DFT results

[r2SCAN+rVV10] a free-standing (-111) film of 5 cation layers cut from monoclinic (P21/c) HfO2, with 3 NH3 taken up on each face per 44 Å² cell (remark: the same calculation in HSE06 missed its lab check; sensitive to the arrangement of H; the k-mesh can miss a band edge): IP (bulk VBM, average of both sides) = 4.47 eV
[HSE06 on r2SCAN+rVV10 geometries] freestanding Hf0.5Zr0.5O2 membrane with (010) faces and 6 cation layers, derived from the monoclinic P21/c polymorph, Hf and Zr in alternate planes, with 1 HF taken up on each face per 27 Å² cell (remark: not checked against measurements; sensitive to the arrangement of H; the k-mesh can miss a band edge): IP (average of both sides) = 8.64 eV, EA (average of both surfaces) = 3.08 eV, calculated electronic band gap (counting any surface states) = 5.56 eV
[r2SCAN+rVV10] antipolar o-ZrO2 (100) film (Pbca, freestanding, 6 cation layers thick), indexed on a 10.1 × 5.3 × 5.1 Å cell, with 2 HCl taken up on each face per 27 Å² cell (remark: the same calculation in HSE06 missed its lab check; sensitive to the arrangement of H; the k-mesh can miss a band edge): IP (bulk VBM, average of both sides) = 8.86 eV